DFT results

HfTiSi2O8 [I-4] was studied in DFT-PBEsol, where its E_form equals -3.1 eV per atom.
Within SevenNet-0 (machine-learned potential), Nb3AsP2 [Cm] (Cm order with 42% unlike pairs) is found to have an E_form of -0.8 eV per atom.
Within DFT (r2SCAN), CuCoS2 [R-3m] (remark: doubtful: it includes the strain energy of another functional's geometry) is found to have an E_form of -0.4 eV per atom.
Within PBE+D3, ordered In0.5Ga0.25Al0.25N [I-4] (remark: doubtful: it includes the strain energy of another functional's geometry) is found to have an E_form of -0.6 eV per atom.